Calculated properties

Q: What does DFT (r2SCAN) give for an oxygen divacancy ($\mathrm{v_{O}}$–$\mathrm{v_{O}}$) in C-type yttrium oxide (net charge 0 e) (remark: such values missed their lab check, which had only other elements)?
A: The Y 3d binding energy shift relative to defect-free bulk in the initial-state approximation (single atom 1.7 Å from the defect centre) is 0.00 eV, the initial-state ΔE$_{B}$(Y 3d) w.r.t. perfect crystal (avg. of 2 atoms at r = 3.0 Å from defect center, lower-valued of 2 site types at this r) is -0.07 eV, the average initial-state Y 3d core-level shift (CLS, binding-energy scale) from pristine bulk for 2 atoms in the shell 3.0 Å from the defect center, higher in value of the shell's 2 environments is 0.06 eV, the initial-state Y 3d core-level binding-energy shift relative to the perfect crystal, averaged over 2 atoms 3.8 Å from the defect center is -0.05 eV and the Y 3d binding energy shift relative to defect-free bulk in the initial-state approximation (single atom 5.4 Å from the defect centre) is -0.06 eV.